Simulation summary

simple cubic antimony, pressure: 1.5 GPa by WC+SOC => DOS within ~0.2 eV of E$_{F}$ 0.468 states/eV per atom, avg. Fermi velocity v$_{F}$ 15.68 10⁵ m/s
HfZr$_{2}$TiO$_{8}$ [P2, #3], pressure: 3 GPa by GGA-PBEsol => effective mass of electrons 0.79 mₑ
Ti$_{2}$NbIr$_{2}$Ni [Pmma, #51] by GGA-PBE => mean atomic volume 14.9 A^3/atom
In3AlO6 [R3] by GGA-PBE (remark: doubtful) => reciprocal of the direction-averaged inverse hole effective mass 2.688 mₑ
MgZnO2 [Pmma], +2% biaxial strain in the (100) plane, other dimensions held by HSE06@PBE => computed energy band gap 3.08 eV [lab value: Mg0.5Zn0.5O (alloy): band gap = 4.5 eV (film, metastable solid solution)]
Pb$_{3}$Sn$_{2}$S$_{2}$Se$_{3}$ [R$\bar{3}$m, #166] by GGA-PBE (remark: doubtful: the gap is so narrow that the bands may be crossed or inverted) => computed energy band gap 0.06 eV
Li$_{2}$ZrN$_{2}$ (lithium zirconium nitride) [P$\bar{3}$m1, #164], uniaxial strain ∥ [11$\bar{2}$0]: -1.5% by HSE06@PBE => computed energy band gap 2.83 eV
Y$_{2}$O$_{3}$ (yttrium(III) oxide) [P2$_{1}$/m, #11], (010) plane strained biaxially by +0.75% by GGA-PBEsol => computed smallest direct gap 2.771 eV [lab value: unstrained Y2O3 (Ia-3): band gap = 5.6 eV (approximate)]
Rb$_{2}$InFeF$_{6}$ [Fm$\bar{3}$m, #225] by PBE+U => highest spin magnetic moment among all atomic sites 4.380 μB
In$_{2}$GaAlO$_{6}$ [P$\bar{6}$m2, #187] by DFT-LDA => lattice constant a 3.259 Å, unit cell dimension c 11.86 Å, density ρ 6.428 g/cm^3, average distance from each atom to its closest neighbor 1.944 Å, minimum first-shell coordination distance d$_{min}$ of O 1.857 Å, distance from O to its farthest first-shell neighbor 2.160 Å
AgPS$_{3}$ [C2/m, #12] by mBJ => effective mass of electrons 1.67 mₑ
ZrSn$_{4}$S$_{8}$Se$_{2}$ [P3m1, #156] by PBE+D3(BJ) => effective mass of electrons 0.58 mₑ
Co$_{2}$PdSi$_{6}$ [P$\bar{3}$m1, #164] by GGA-PBE => mean atomic volume 13.9 A^3/atom
TaAs$_{2}$ (tantalum diarsenide) [I4/mmm, #139] by GGA-PBEsol => bulk modulus 160 GPa
CaTiO2Cl2 [Pmm2] by PBEsol0 => computed energy band gap 3.42 eV
HfZr$_{2}$NbO$_{8}$ [P$\bar{4}$m2, #115] by LDA (VWN) (remark: doubtful) => DOS within ~0.4 eV of E$_{F}$ 0.252 states/eV per atom